{"formula": "Si at the Σ13 symmetric tilt grain boundary of fcc Cu with boundary plane (510) and tilt axis [001]", "case": "on the most open Cu site of the GB, 1 solute/0.98 nm²", "xc": "r2SCAN meta-GGA", "remark": "this method missed its lab check", "dopant or impurity segregation energy, bulk Cu substitutional site as zero (negative if trapped) [eV]": 0.25}